First-principles data

tetragonal GaGeScSe4 [I-4m2, tetragonal]; PBEsol; DOS near EF (about ±0.2 eV): 0.285 states/eV per atom
monoclinic GaIn10Pb [C2, monoclinic]; PET-OMAD-S (machine-learned potential); atomic volume: 26 Å^3/atom
cubic BiY [Fm-3m, cubic], on the lattice of YSb; CHGNet 0.3.0 (machine-learned potential); polycrystalline longitudinal sound velocity: 3.409 km s⁻¹; transverse sound velocity vt of the polycrystalline aggregate: 1.305 km s⁻¹; elastic Debye temperature θD: 141.8 K
spinel CdIn2O4 [Fd-3m]; MACE-MPA-0 (machine-learned potential) (remark: without LO-TO splitting); highest Γ-point phonon frequency: 571 1/cm
Ca3BiVO7 [I4mm]; PBE; atomic volume: 14 Å^3/atom
tetragonal CrO6VY2 [P4/mmm, tetragonal]; PBE; DOS near EF (about ±0.2 eV): 0.335 states/eV per atom; degree of spin polarisation around EF: 38.09 %; highest spin magnetic moment among all atomic sites: 2.562 μ_B
ZnO [F-43m], -1% biaxial strain in the (111) plane; PBE; strain energy: 2.342 meV/atom; direction-averaged in-plane stress σip (positive for tension): -2.301 GPa
CrGe2MoTe6, isolated sheet, +0.5% uniaxial strain in its plane, at right angles to a shortest lattice vector; PW91; magnetic moment: 0.6 Bohr magnetons per atom
CuF2 [Pbca], +0.5% uniaxial strain along [100]; r2SCAN+D3(BJ); unit-cell parameter a: 4.688 Å; b: 5.048 Å; c-axis lattice parameter: 5.470 Å; ρ: 5.211 g/cm³; avg. NN distance rNN: 1.901 Å; d_min(F–first shell): 1.901 Å [expt.: unstrained CuF2 (P21/c): density 4.85 g/cm³]
monoclinic AlB5N6 [Cm, monoclinic], -2.4% biaxial strain in the (100) plane; PBEsol; calculated direct band gap: 5.619 eV
tetragonal Bi2GeTe4 [I-4m2, tetragonal]; PBE; lowest Γ-point phonon frequency excluding acoustic modes (imaginary reported as negative): -94.94 1/cm
Pb2MgS2Se [P3m1]; PBEsol; hole effective mass (harmonic mean over directions): 0.212 m_0